When gadolinium- and tantalum-doped TiO₂ anatase (1 Gd and 1 Ta in place of titanium in 16 formula units) (most favorable arrangement found, P1 symmetry, no external stress, a ≤ b in the ideal anatase frame) is calculated with PBEsol on r2SCAN+rVV10 geometries (remark: not checked against measurements), the average Born effective charge of Ta along the a axis is 7.30 e, the average Born dynamical charge of Ta along b is 6.95 e, the site-averaged BEC of Ta along c is 6.95 e, the average Born effective charge of O along the a axis is -3.11 e, the average Born dynamical charge of O along b is -3.12 e and the site-averaged BEC of O along c is -2.75 e.